DFT results

| formula | case | method | result |
|---|---|---|---|
| supported Sb_2 cluster on bare GaAs(110) | energetically best arrangement flat on the substrate | r2SCAN+rVV10 | minimum Sb-Sb interatomic distance in the cluster 2.80 Å; shortest distance to a surface Ga atom 2.59 Å; cluster charge by Bader (QTAIM) partitioning 0.12 e; m_s of the cluster (Hirshfeld, net) 0.0 μ_B; adhesion energy from a single-point free-cluster reference at the supported geometry (positive if bound) 2.31 eV |
| monolayer MoTe2 with an adsorbed Sb_3 cluster | energetically best arrangement flat on the substrate | r2SCAN+rVV10 | minimum Sb-Sb interatomic distance in the cluster 2.71 Å; shortest distance to a surface Te atom 3.36 Å; cluster charge by Bader (QTAIM) partitioning 0.03 e; m_s of the cluster (Hirshfeld, net) 0.8 μ_B; adhesion energy from a single-point free-cluster reference at the supported geometry (positive if bound) 0.73 eV |